DFT results

We ran DFT (r2SCAN) on CuAl3 [C2/m] and found that its mean bond length between the Cu site and its 12 nearest neighbours is 2.734 angstrom.
When Ti2Cu3 [C2/m] is calculated with DFT (r2SCAN), the mean bond length between the Cu site and its 12 nearest neighbours is 2.691 angstrom.
When CuSn [P2/m] is calculated with DFT (PBEsol), the mean bond length between the Cu site and its 12 nearest neighbours is 3.008 angstrom.